La$_{3}$Ti$_{2}$Ge$_{4}$N$_{11}$ [Pc] was studied in HSE06, on the structure from r²SCAN, of the electrons alone, at long wavelengths, where its optical birefringence from the HSE06 hybrid functional equals 0.031 and its HSE06 refractive index equals 2.375.
Within HSE06, on the structure from r²SCAN, of the electrons alone, at long wavelengths, brannerite-type magnesium metavanadate is found to have an optical birefringence from the HSE06 hybrid functional of 0.303 and a HSE06 refractive index of 2.077.
Al$_{2}$Sn$_{3}$F$_{12}$ [R3c] was studied in HSE06, on the structure from r²SCAN, of the electrons alone, at long wavelengths, where its optical birefringence from the HSE06 hybrid functional equals 0.029 and its HSE06 refractive index equals 1.605.
InMo3Re3Se8 [R3] was studied in HSE06, on the structure from r²SCAN+rVV10, of the electrons alone, at long wavelengths, where its optical birefringence from the HSE06 hybrid functional equals 0.162 and its HSE06 refractive index equals 3.690.
HfNbONS2 [P21] was studied in HSE06, on the structure from r²SCAN+rVV10, of the electrons alone, at long wavelengths, where its optical birefringence from the HSE06 hybrid functional equals 0.242 and its HSE06 refractive index equals 2.944.
Within HSE06, on the structure from r²SCAN, of the electrons alone, at long wavelengths, gallium mononitride is found to have an optical birefringence from the HSE06 hybrid functional of 0.033 and a HSE06 refractive index of 2.264. Experiment gives it a refractive index of 2.4 (wurtzite, at 555 nm, 300 K).
Within HSE06, on the structure from r²SCAN, of the electrons alone, at long wavelengths, ordered SrZr$_{0.5}$Ti$_{0.5}$B$_{2}$O$_{6}$ [R$\bar{3}$] is found to have an optical birefringence from the HSE06 hybrid functional of 0.163 and a HSE06 refractive index of 1.808.
Within HSE06, on the structure from r²SCAN+D4, of the electrons alone, at long wavelengths, GeTe [Cmc21] is found to have an optical birefringence from the HSE06 hybrid functional of 1.167 and a HSE06 refractive index of 4.060. In the lab, GeTe (distorted rock-salt, R3m) shows a refractive index of 6 (electronic part, low-frequency (long-wavelength) limit).
Within HSE06, on the structure from r²SCAN+rVV10, of the electrons alone, at long wavelengths, MnRhZr$_{2}$Te$_{2}$ [P$\bar{4}$m2] is found to have an optical birefringence from the HSE06 hybrid functional of 0.042 and a HSE06 refractive index of 4.219.
Within HSE06, on the structure from r²SCAN+rVV10, of the electrons alone, at long wavelengths, TiSeO4 [Pna21] is found to have an optical birefringence from the HSE06 hybrid functional of 0.167 and a HSE06 refractive index of 2.199.
Within HSE06, on the structure from r²SCAN+rVV10, of the electrons alone, at long wavelengths, PtGeSe [P2$_{1}$3] is found to have an optical birefringence from the HSE06 hybrid functional of 0.000 and a HSE06 refractive index of 4.286.
Within HSE06, on the structure from r²SCAN+rVV10, of the electrons alone, at long wavelengths, CaGe5(P2Se6)3 [P1] is found to have an optical birefringence from the HSE06 hybrid functional of 0.241 and a HSE06 refractive index of 2.790.
Within HSE06, on the structure from r²SCAN, of the electrons alone, at long wavelengths, SiC3 [C2/m] is found to have an optical birefringence from the HSE06 hybrid functional of 0.462 and a HSE06 refractive index of 2.059.
LiBO2 [R-3m] was studied in HSE06, on the structure from r²SCAN, of the electrons alone, at long wavelengths, where its optical birefringence from the HSE06 hybrid functional equals 0.165 and its HSE06 refractive index equals 1.543.
Within HSE06, on the structure from r²SCAN+rVV10, of the electrons alone, at long wavelengths, ordered Hg$_{0.5}$Cd$_{0.5}$Te [P$\bar{4}$m2] is found to have an optical birefringence from the HSE06 hybrid functional of 0.025 and a HSE06 refractive index of 3.028.
Within HSE06, on the structure from r²SCAN+rVV10, of the electrons alone, at long wavelengths, irarsite (IrAsS) [P213] is found to have an optical birefringence from the HSE06 hybrid functional of 0.000 and a HSE06 refractive index of 3.540.